First-principles data

PET-MAD-S 1.6 (machine-learned potential) gives the (311) facet of alpha-Ta (d$_{slab}$ = 6.4 Å) a surface energy σ of 3.01 J/m2. Experimentally, Ta (Im-3m) has a mean surface energy of 2.5 J/m² (at the melting point). DFT-r2SCAN predicts that the (100) surface of TiTa2Nb2 (C2/m) (20.0 Å film) has a surface energy σ of 2.83 J/m2.